DFT results

Task: estimate the DFT-HSE06 result for the Si_Al-Nᵢ complex in 2H-AlN (charge -1, spin 1/2, about C1 symmetry, nucleus: Al with 4 N at 1.89 to 1.93 Å, 2.7 Å from the atom with the most spin) (remark: this charge is never the stable one).
Answer: quadrupole coupling constant CQ(²⁷Al) -1.91 MHz, electric field gradient asymmetry parameter 0.26, local spin population from Voronoi analysis 0.088 electrons, local p-channel spin population (PAW-sphere projection) 0.010 electrons and atomic d spin population ρd (PAW sphere) 0.012 electrons